Calculated properties

Calculations on a single W adatom on the Mo_0.75Zn_0.25 top layer of Mo(110) with transition-state theory on r2SCAN+rVV10 (remark: not checked against measurements; the added element's arrangement is assumed; the prefactor is assumed, and may be tenfold off) yield an exchange rate per path with a surface atom at 25 °C of 1e-08 s⁻¹, an exchange rate per path with a surface atom at 100 °C of 0.00012 s⁻¹, an exchange rate per path with a surface atom at 250 °C of 5.5 s⁻¹ and an exchange rate per path with a surface atom at 400 °C of 2100 s⁻¹.
With transition-state theory on RPBE with r2SCAN+rVV10's prefactor, we obtain for an isolated Au adatom on Cu(110) under 1.5% biaxial compressive strain (remark: not checked against measurements; the prefactor is assumed, and may be tenfold off) an exchange rate per path with a surface atom at 25 °C of 1.8e+07 s⁻¹, an exchange rate per path with a surface atom at 100 °C of 1.8e+08 s⁻¹, an exchange rate per path with a surface atom at 250 °C of 2.4e+09 s⁻¹ and an exchange rate per path with a surface atom at 400 °C of 1e+10 s⁻¹.
Calculations on a single Au atom adsorbed on Al(110) with transition-state theory on RPBE with r2SCAN+rVV10's prefactor (remark: the same calculation in r2SCAN+rVV10 missed its lab check on barriers; the prefactor is assumed, and may be tenfold off) yield an exchange rate per path with a surface atom at 25 °C of 32000 s⁻¹, an exchange rate per path with a surface atom at 100 °C of 1.2e+06 s⁻¹, an exchange rate per path with a surface atom at 250 °C of 7.5e+07 s⁻¹ and an exchange rate per path with a surface atom at 400 °C of 7.4e+08 s⁻¹.